Simulation summary

We ran RPBE on Si diffusion along the coincidence interface of Al(111) with Ti-terminated TiN(111) (matched at 13:12 surface cells, rotated by 16.1°, TiN strained by -1.7% and -1.7%) (remark: the same calculation in r2SCAN missed its lab check; an idealized interface; may depend on the cell's width) and found that its activation energy in the easiest direction minus the bulk value is 0.21 eV and its activation energy in the easiest direction minus the bulk value, plus the segregation energy is -0.29 eV.

When the gas-phase protolysis Rh(hfac)(CO)2 + HI → RhI(CO)2 + Hhfac (Hhfac: hexafluoroacetylacetone (enol), hfac: hexafluoroacetylacetonate) is calculated with r²SCAN-D4//ωB97X-D3(BJ) (remark: the same calculation in ωB97M-V missed its lab check on activation energies), the ΔH‡ (298 K, singlet path, vs. separated reactants) is 63.0 kJ/mol.

When solute In atoms in tantalum mononitride [P-6m2, hexagonal] (rich limits set by the pure elements or spontaneous vacancies, ignoring other compounds) is calculated with DFT-r2SCAN (remark: this method missed its lab check; may not be converged with the cell's size; this route is in doubt), the equilibrium activation energy Q for diffusion via N vacancies in the Ta-rich limit, measured from its lowest-energy site is 11.65 eV and the equilibrium activation energy Q for diffusion via N vacancies in the N-rich limit, measured from its lowest-energy site is 19.62 eV.

We ran DFT-r2SCAN on an O atom (bonded to 1 Ga and 3 Zn at 1.89 to 2.09 Å) in amorphous oxide of Ga and Zn in the atomic ratio 1:2 (defect-free, quenched sample 7) (remark: such values missed their lab check; a learned potential made the glass) and found that its oxygen-17 quadrupolar coupling C_Q is -2.08 MHz and its EFG asymmetry parameter η is 0.83.